formula & case & theory & remark & ¹⁷O Fermi contact term [MHz] & ¹⁷O hyperfine coupling A$_{xx}$ (smallest-magnitude principal value) [MHz] & principal ¹⁷O HFCC (middle in magnitude) [MHz] & largest-magnitude principal component of the oxygen-17 hyperfine interaction [MHz] \\
\hline
amorphous InGaZnO$_4$ cooled from the melt at 270 K/ps & O atom (neighbours Ga at 1.80 Å (which has 3 O), Zn at 1.94 Å (5 O), In at 2.11 Å (6 O); 2.75 Å from the defect) at an O vacancy (charge +1; the missing O was bonded to 1 In, 1 Ga and 2 Zn; nearest metals Ga at 1.8 Å, Zn at 2.1 Å, In at 2.3 Å, Zn at 2.7 Å and Ga at 3.5 Å) & HSE06 on r2SCAN geometries & not checked against measurements; a learned potential made the glass; it may ionize in a larger cell; this form is never the stable one in HSE06 & -45.5 & -30.7 & -31.0 & -74.7 \\